First-principles data

With r2SCAN+SOC, we obtain for Nb substituting for Ti in Ti2GeN (P63/mmc) (1 in 16) a density of states within about 0.4 eV of the Fermi level of 0.529 states/eV per atom.
With hybrid DFT (HSE06), we obtain for the (11-20) surface of Mg2Cd3S4Se (R3m) (8.2 Å film) a surface energy of 0.43 J/m².
Calculations on MoPt3Ni3 (P63/m, No. 176) with SevenNet-l3i5 (machine-learned potential) (remark: without LO-TO splitting) yield a top optical phonon of 221 cm⁻¹.
With DFT (LDA), we obtain for an indium-for-tin substitution (InSn) in NbNi2Sn (Fm-3m, No. 225) (1 in 8) (remark: doubtful: it includes the strain energy of another functional's geometry) a substitution energy of -0.09 eV.
With hybrid DFT (HSE06), we obtain for a slab cut parallel to the (100) plane of MgY4In3 (about 10 Å thick ({110} on the underlying cubic axes), with Ga for the outermost In) a calculated band gap of 0.00 eV.
Calculations on a neutral native sulfur interstitial (S_i) in ordered Sn0.8Ge0.2S0.2Se1.8 (P1, No. 1) (30-atom cell, from the pure elements) with MACE-MPA-0+D3(BJ) (machine-learned potential) yield a defect formation energy of 0.99 eV.
With LAK, we obtain for ordered PbSe0.375S0.625 (P2/m, No. 10) (remark: doubtful) a mean electron mass of 0.21 electron masses.
Calculations on ordered Mg0.2Hg0.8S0.2Se0.8 (Cm, No. 8) with DFT (r2SCAN) yield a lattice constant a of 7.454 Å, a lattice constant b of 4.321 Å, a lattice constant c of 17.72 Å, a density of 6.902 g/cm³, a mean distance to the nearest neighbour of 2.615 Å and a mean distance from Se to its 4 nearest neighbours of 2.651 Å.